According to r²SCAN+rVV10, the reaction SiMe3(NMe2) → C5H14NSi* + H* (by C-H scission, on the surface's metal atoms; SiMe3(NMe2) = (dimethylamino)trimethylsilane) on (2×2)-O/Ru(0001) with 1/4 ML of O at hcp sites (A = 1.01 nm² per cell) has a Bader charge of the reacting Ru atom at the transition state of 0.04 e, a Bader charge of the reacting C atom at the transition state of 0.47 e and a Bader charge of the reacting H atom at the transition state of -0.16 e.